Formula & Symmetry & Case & Method & Remark & Result \\
\hline
orthorhombic intermetallic PdAu$_2$ & Cmcm & - & PET-OMat-S (machine-learned potential) & - & energy relative to the I4/mmm order -11.39 meV/atom \\
rhombohedral intermetallic Gd$_2$Rh$_3$Al & R$\bar{3}$m & - & HSE06 & - & density of states within about 0.2 eV of the Fermi level 0.307 states/eV per atom; spin polarisation near the Fermi level 18.44 %; largest spin moment on one atom 7.120 μB \\
Ag2MgSiO4 & I-4 & at 6 GPa & HSE06 & - & calculated band gap 2.40 eV \\
In3Al3P4As2 & P3m1 & +2% biaxial strain in the (0001) plane & r2SCAN & - & hole mass (harmonic mean over directions) 0.276 m_e; energy relative to the unstrained cell 9.139 meV/atom; mean in-plane stress, positive in tension 2.998 GPa \\
orthorhombic Cu$_2$CdSiSe$_4$ & Pmn2$_1$ & - & r2SCAN+D4 & - & onset of strong absorption (10 per μm) 2.413 eV; reflectance at 589 nm 27.86 %; refractive index at 589 nm 3.211; extinction coefficient at 589 nm 0.268; refractive index at 193 nm 2.216; extinction coefficient at 193 nm 1.825 \\
tetragonal strontium cobalt phosphide (SrCo$_4$P$_3$) & P4/mmm & on the lattice of SrRh4P3 & HSEsol & - & density of states within about 0.2 eV of the Fermi level 0.286 states/eV per atom \\
triclinic C$_4$H$_5$BrN$_2$O & P$\bar{1}$ & at 1 GPa & rVV10 & without LO-TO splitting & top optical phonon 3490 cm-1 \\
rhombohedral ordered PbGe$_{0.2}$Sn$_{0.8}$ & R3m & - & LDA & - & energy of formation 0.20 eV/atom \\